Simulation summary

Calculations on iron incorporated on the platinum sublattice in YPt2Cu intermetallic in P4/mmm, tetragonal (1 in 16) with r²SCAN yield a density of states within about 0.4 eV of the Fermi energy of 0.192 states/eV per atom, a spin polarisation in the vicinity of the Fermi level of -7.74 %, a M_tot per cell of 2.096 μ_B and a highest spin moment of any atom of 2.784 μ_B. With r²SCAN, we obtain for Pd3In4 intermetallic in C2/m, monoclinic a density of states within about 0.4 eV of the Fermi energy of 0.389 states/eV per atom.